DFT results

Q: What does r²SCAN give for Pt3Ag2 [R-3m]?
A: The density ρ is 16.76 g/cc, the formation energy ΔE_cp relative to the most competing phases is 22 meV/atom, the cohesive energy is 4.60 eV atom⁻¹ and the density of states at the Fermi level is 0.75 per eV per atom.

Q: What does r²SCAN give for LaPt3 [Pm-3m]?
A: The density ρ is 16.07 g/cc, the formation energy ΔE_cp relative to the most competing phases is 141 meV/atom, the cohesive energy is 6.13 eV atom⁻¹ and the density of states at the Fermi level is 0.58 per eV per atom.

Q: What does r2SCAN+U give for Ca4MnF10 [R-3m]?
A: The density ρ is 3.44 g/cc and the formation energy ΔE_cp relative to the most competing phases is 11 meV/atom.

Task: estimate the r2SCAN+rVV10 result for MgNi3 [Pm-3m].
Answer: density ρ 7.16 g/cc, formation energy ΔE_cp relative to the most competing phases 101 meV/atom, cohesive energy 4.15 eV atom⁻¹ and density of states at the Fermi level 0.70 per eV per atom

Task: estimate the r²SCAN result for CeCu4Ga [Cmmm].
Answer: density ρ 8.19 g/cc, formation energy ΔE_cp relative to the most competing phases 0 meV/atom, cohesive energy 3.99 eV atom⁻¹ and density of states at the Fermi level 0.65 per eV per atom

Task: estimate the GGA-PBEsol result for La6Ir2Pt [P-31m].
Answer: density ρ 8.03 g/cc, formation energy ΔE_cp relative to the most competing phases 75 meV/atom and density of states at the Fermi level 0.80 per eV per atom

Q: What does GGA-PBEsol give for Ca3Ga2O6 [I4/mmm]?
A: The density ρ is 4.42 g/cc and the formation energy ΔE_cp relative to the most competing phases is 68 meV/atom.

Experiment gives La (P63/mmc) a density of 6.17 g/cm³ (hcp) and a cohesive energy of 423 kJ/mol (enthalpy of atomisation).
Q: What does r2SCAN+rVV10 give for dhcp lanthanum metal [P63/mmc]?
A: The density ρ is 6.40 g/cc, the cohesive energy is 4.23 eV atom⁻¹ and the density of states at the Fermi level is 1.532 per eV per atom.